Calculated properties

Task: estimate the PBEsol result for Nb2Cr2CN (space group P4mm) (-4.5% uniaxial strain along [100], other dimensions held).
Answer: density of states within about 0.2 eV of the Fermi level 0.366 states/eV per atom, energy relative to the unstrained cell 42.79 meV/atom and uniaxial stress, positive in tension -28.96 GPa

Task: estimate the PBE result for GeSc₂SeTe₃ (space group #44) (remark: doubtful: the gap is so narrow that the bands may be inverted).
Answer: hole mass (harmonic mean over directions) 0.432 m_e

Q: What does PET-OMat-S (machine-learned potential) give for SiO2 (space group P6222) (+1.5% uniaxial strain along [1-100], other dimensions held)?
A: The energy relative to the unstrained cell is 1.919 meV/atom and the uniaxial stress, positive in tension is 2.927 GPa.

Q: What does LDA give for W₃MoSe₂Te₆ (space group #6) (-4.5% (001) biaxial strain)?
A: The density of states within about 0.4 eV of the Fermi level is 0.309 states/eV per atom.

Task: estimate the GFN1-xTB (tight binding) result for WMo₃S₈ (space group #187) (-1.6% (0001) biaxial strain) (remark: doubtful: it relaxed to a cell whose proportions differ from the given one's by over 8%).
Answer: energy relative to the unstrained cell 5.721 meV/atom and mean in-plane stress, positive in tension -3.385 GPa

Task: estimate the PBE result for MgZnSi₂O₆ (space group #15) (+0.75% shear, axes [100] and [010]) (remark: doubtful).
Answer: hole mass (harmonic mean over directions) 6.088 m_e

Task: estimate the PET-OMAD-S (machine-learned potential) result for Pb₃Zn₃SSe₅ (space group #156).
Answer: lowest optical phonon at the zone centre (negative if imaginary) -25.52 cm⁻¹

Q: What does PBEsol give for zinc blende TaC?
A: The density of states within about 0.2 eV of the Fermi level is 0.363 states/eV per atom and the mean Fermi velocity is 6.902 10⁵ m/s.